Simulation summary

Calculations on a P atom (bonded to 3 H, and to W of the surface) of intact adsorbed PH3 on adsorbate-free W(110) (adsorbate coverage of 0.88 per nm²) with RPBE ΔSCF on r²SCAN+rVV10 geometries (remark: its lab check passed, but had no case like this; at best metastable, as a reacted form is lower) yield a core-level P 2p3/2 binding energy (from the Fermi level, calibrated to one measured line) of 130.63 eV.